DFT results

NaNb8C6As4 in Pm
functional: r²SCAN
magnetic moment: 0.0 μB/atom

Yb6Ni16Si7 in Fm-3m
functional: r²SCAN
remark: the magnetic order is undecided
magnetic moment: 0.0 μB/atom

monoclinic Ho2ScRu2Si3 in C2/m, #12
functional: r²SCAN
remark: 4f moments left out
magnetic moment: 0.0 μB/atom

trigonal Tl2WO6 in P321, #150
functional: r2SCAN+rVV10
magnetic moment: 0.0 μB/atom

monoclinic GaMoO3 in C2/c, #15
functional: r2SCAN+U
magnetic moment: 0.0 μB/atom

orthorhombic Ta5Se11 in Cmcm, #63
functional: r2SCAN+rVV10
magnetic moment: 0.0 μB/atom

tetragonal Li2BeSiO4 in I-42m, #121
functional: r2SCAN+rVV10
magnetic moment: 0.0 μB/atom

CaInB3O7 in Cmme
functional: HSE06
magnetic moment: 0.0 μB/atom

Ni3SnBi2 in P63/mmc
functional: r²SCAN
magnetic moment: 0.0 μB/atom

tetragonal TlAl7P8S32 in I-4, #82
functional: HSE06+D3
magnetic moment: 0.0 μB/atom

Hf5Hg2B8 in P-3m1
functional: r²SCAN
magnetic moment: 0.0 μB/atom

tetragonal GaAlSb2 in I-42d, #122
functional: HSE06+D3
magnetic moment: 0.0 μB/atom

Ba10La2Cu3O6N6 in C2/m
functional: r²SCAN
remark: the magnetic order is undecided
magnetic moment: 0.0 μB/atom

rhombohedral Ag6(TeO6)(O2) in R-3, #148
functional: r²SCAN
magnetic moment: 0.0 μB/atom

orthorhombic LiMg6InTe8 in Imm2, #44
functional: r2SCAN+rVV10
magnetic moment: 0.0 μB/atom

cubic Bi3In5O12 in Ia-3d, #230
functional: r2SCANh
magnetic moment: 0.0 μB/atom

monoclinic La2Ti2SiO9 in C2/m, #12
functional: r²SCAN
magnetic moment: 0.0 μB/atom

monoclinic SrCaU2O8 in P2_1/m, #11
functional: r²SCAN
magnetic moment: 0.0 μB/atom

MgZnPN3 in Cc
functional: HSE06
magnetic moment: 0.0 μB/atom

tetragonal AcSnGe in I4_1md, #109
functional: r²SCAN
magnetic moment: 0.0 μB/atom

orthorhombic Ru7Nb3O20 in Pmmn, #59
functional: r²SCAN
remark: the magnetic order is undecided
magnetic moment: 0.0 μB/atom

PbLaRhTiO6 in R3
functional: r²SCAN
magnetic moment: 0.0 μB/atom

monoclinic CsNb30C15O6 in Cm, #8
functional: r²SCAN
magnetic moment: 0.0 μB/atom

orthorhombic KNi2AlO6 in Cmcm, #63
functional: r2SCAN+U
magnetic moment: 0.0 μB/atom